- GaAlSb2 (gallium aluminum antimonide) [No. 115], chlorine interstitial defect, alloy with an ordered atomic arrangement: r2SCAN+rVV10 Bader charge on Cl for defect charge state q = +1 -0.80 e, Bader charge on Cl for defect charge state q = -1 -0.97 e